DFT results

| formula | system | method | remark | ε(+2/+1) − E_VBM, a-In2O3 [eV] |
|---|---|---|---|---|
| O vacancy with 2 Al occupying the place of 2 neighboring Hf in the interfacial region of amorphous HfO2 on amorphous In2O3 | within non-crystalline HfO2, 0.0 Å from interface no. 1 | r2SCAN | one site in one model; a metastable level in HSE06; the same calculation in HSE06 missed its lab check | 1.01 |